Computed values

the 2D heterostructure Ca(OH)2/PtTeSe was studied in r²SCAN+rVV10 with HSE06 band edges (remark: this method failed a lab check: barrier for holes), where its hole barrier from the lower sheet into the upper equals 0.602 eV.